Simulation summary

Formula & Case & Method & Distance between the Cu–Cu neighbours stretched most by the load at the highest stress [Å] & Radius of the biggest void at the stress peak, to the nearest nucleus [Å] & Maximum lateral displacement between neighbouring atoms at peak stress [Å] \\
\hline
Mo replacing Cu at the Σ5 [001](310) symmetrical tilt boundary of fcc Cu & 1 Mo per 0.20 nm² of GB, tension ⊥ GB, 0 K, fixed lateral cell, 40-site bicrystal, min. lateral size 3.6 Å, GB–GB distance 12 Å, ε = 0 at the clean bicrystal's length & r2SCAN & 2.93 & 2.2 & 0.1 \\